First-principles data

aqueous [Pb(C6H5O7)(H2O)2]⁻, roughly square pyramidal, singlet, ligand bound by 1 alcohol OH and 2 carboxyl O, protonated at coordinated alcohol O; ligand, in any protonation state: citrate by ωB97M-V/SMD//B3LYP-D4 with no outer waters -> lowest Wiberg bond order from Pb to the ligand's carboxyl O 0.29, highest Wiberg bond order from Pb to the ligand's carboxyl O 0.34, Wiberg bond order from Pb to the ligand's alcohol OH 0.24, lowest Wiberg bond order from Pb to water 0.16, highest Wiberg bond order from Pb to water 0.18